formula, space group, system, method, result
MnMoV2, -, "(110)-oriented film, about 8 Å thick, with Co for the outermost Mn", GGA-PBEsol, average nearest-neighbor distance ⟨dNN⟩ 2.456 Å; thickness between the outermost atoms 6.174 Å; nearest-neighbour separation between a substitutional atom and the host film 2.413 Å
HfPo, P63/mmc, "(10-10) surface, 9.6 Å film", r2SCAN meta-GGA, average nearest-neighbor distance ⟨dNN⟩ 2.905 Å; slab thickness between the outermost nuclei 8.353 Å; shortest interatomic distance 2.842 Å
MoW8Nb2, C2/m, "(001) facet, 13.7 Å film", r2SCAN meta-GGA, average nearest-neighbor distance ⟨dNN⟩ 2.689 Å; slab thickness between the outermost nuclei 12.65 Å; shortest interatomic distance 2.573 Å
HfPdCuGa, F-43m, "(110) surface, 4.4 Å film", r2SCAN meta-GGA, average nearest-neighbor distance ⟨dNN⟩ 2.643 Å; slab thickness between the outermost nuclei 2.817 Å; shortest interatomic distance 2.618 Å
NiPd2Ge4, R-3m, "(11-20) facet, 5.8 Å film", r2SCAN meta-GGA, average nearest-neighbor distance ⟨dNN⟩ 2.408 Å; slab thickness between the outermost nuclei 4.265 Å; shortest interatomic distance 2.314 Å
Ti2CO, -, "(110) film, about 8 Å thick, with V for the outermost Ti", GGA-PBEsol, average nearest-neighbor distance ⟨dNN⟩ 1.975 Å; thickness between the outermost atoms 6.082 Å; nearest-neighbour separation between a substitutional atom and the host film 1.960 Å
IrFeB, Fdd2, "(010) facet, 9.7 Å film", r2SCAN meta-GGA, average nearest-neighbor distance ⟨dNN⟩ 2.093 Å; slab thickness between the outermost nuclei 8.795 Å; shortest interatomic distance 2.010 Å
In2CuAsTe2, I-4m2, "(100) facet, 6.5 Å film", r2SCAN meta-GGA, average nearest-neighbor distance ⟨dNN⟩ 2.603 Å; slab thickness between the outermost nuclei 4.869 Å; shortest interatomic distance 2.540 Å
InSeO3F, P-1, "(001) facet, 6.5 Å film", GGA-PBEsol, average nearest-neighbor distance ⟨dNN⟩ 1.853 Å; slab thickness between the outermost nuclei 5.487 Å; shortest interatomic distance 1.720 Å
Pt2Rh, I41/amd, "(001) facet, 11.6 Å film", r2SCAN meta-GGA, average nearest-neighbor distance ⟨dNN⟩ 2.719 Å; slab thickness between the outermost nuclei 9.679 Å; shortest interatomic distance 2.705 Å
Ta2SnO6, C2/m, "(110) surface, 14.1 Å film", HSE06 hybrid DFT, average nearest-neighbor distance ⟨dNN⟩ 1.899 Å; slab thickness between the outermost nuclei 12.68 Å; shortest interatomic distance 1.817 Å
In2La6N, Fm-3m, "(111) facet, 17.5 Å film", r2SCAN meta-GGA, average nearest-neighbor distance ⟨dNN⟩ 2.749 Å; slab thickness between the outermost nuclei 14.87 Å; shortest interatomic distance 2.503 Å